DD-r²SCAN predicts that the magnesium–vacancy complex (Mg_Hf–Vac_O) in m-HfO2 (O site with 4 Hf ligands, mean bond length 2.20 Å, net spin moment 1 μB when the charge is -1 and 0 μB when it is -2, metastable geometry at charge -1) (remark: such values missed their lab check) has a reorganisation energy λ for q = -1, starting at the q = -2 equilibrium geometry of 1.03 eV, a Huang–Rhys S of the final charge state -1 after a vertical transition at the geometry of charge state -2 of 31, an effective phonon energy ħΩ in charge state -1, along the -1/-2 configuration coordinate of 27 meV, a reorganisation energy λ for q = -2, starting at the q = -1 equilibrium geometry of 1.02 eV, a Huang–Rhys S of the final charge state -2 after a vertical transition at the geometry of charge state -1 of 30 and an effective phonon energy ħΩ in charge state -2, along the -1/-2 configuration coordinate of 28 meV.
PBE0-D3(BJ)//ωB97X-D3(BJ) predicts that gas-phase protolytic ligand exchange between PtF6 and (CH3)3CNH2 forming Pt((CH3)3CNH)F5 and HF (remark: the same calculation in ωB97M-V missed its lab check on transition metals' reaction enthalpies; a species has a lower, rearranged form; strong spin-orbit coupling is left out; a species is a high-lying triplet, not what would really form) has a ΔH of reaction at 298 K of -248.8 kJ mol⁻¹.
optB86b-vdW on r²SCAN geometries gives magnesium replacing scandium in ScAl in Pm-3m, #221 (remark: not checked against measurements) a Mg impurity formation energy, referenced to bulk Mg and bulk Sc of 0.87 eV.
r²SCAN on HSE06 geometries predicts that the oxygen–oxygen complex (O_P–O_P) in zinc-blende InP in F-43m, #216 (charge +1, spin 1/2, about Cs symmetry, nucleus: P with 4 In at 2.56 Å, 6.53 Å from the atom with the most spin, mean of 2 alike) (remark: this charge is never the stable one; the isotropic part lacks core polarization) has an isotropic hfcc a(³¹P) of 21.1 MHz and a b(³¹P) (A∥ = a + 2b) of 4.19 MHz.